First-principles data

- edge-site SiHF-Si bond of a Si10 cluster model of H-terminated Si(100), oxidized in water by H₂O₂ + F⁻, 1 mol dm⁻³ preassociated etchant, 3 further water molecules treated explicitly, oxidation in more than one elementary step: ωB97M-V/C-PCM//B3LYP-D4 (remark: this method missed its lab check; B3LYP-D4 and ωB97M-V disagree, so the saddle may be misplaced) Gibbs free energy barrier at 25 °C (largest rise from the reactants or any preceding minimum, including off-path minima) 63.2 kJ/mol, log10 of the pseudo-first-order Eyring rate constant per bond in s⁻¹ at 25 °C and 1 mol/L preassociated etchant 1.7
- aqueous hydrolysis of the Si–O bond in the Ga silicate model cluster SiF₃-OGa(OH)₂(H₂O) with the assistance of H₃PO₄, microsolvated by 3 extra waters, 1 mol/L etchant, associative route: PBE0-D3(BJ)/SMD//B3LYP-D4 (remark: this method missed its lab check; the vibrations don't confirm a saddle; the metal has fewer neighbors than in many solids, so may react far more easily than its film; the metal may hold too few waters; forms with a further bridge, which can be much lower, were left out) Gibbs free energy barrier at 25 °C (largest rise from the reactants or any preceding minimum, including off-path minima) 44.6 kJ/mol, base-10 logarithm of the per-bond Eyring rate in s⁻¹ at 25 °C and an etchant concentration of 1 mol L⁻¹ 5.0
- B-N bond hydrolysis of B(NH₂)₂-NHB(NH₂)₂ (BN cluster model) in water with H₃PO₄ assistance, extra explicit H2O: 3, etchant: 1 M, path: second alternative to the lowest found, mechanism: associative: ωB97M-V/C-PCM//B3LYP-D4 (remark: this method missed its lab check) activation free energy at 25 °C (largest rise from the reactants or any earlier minimum) 73.2 kJ/mol
- H₃PO₄-mediated hydrolytic cleavage of the Si–Si bond of the silicon model cluster SiH(OH)₂-SiH₃ in water, 3 additional explicit waters, etchant concentration 1 mol/L, associative mechanism, alternative to the lowest-energy path located: PBE0-D3(BJ)/SMD//B3LYP-D4 (remark: this method missed its lab check) activation free energy at 25 °C (largest rise from the reactants or any earlier minimum) 98.8 kJ/mol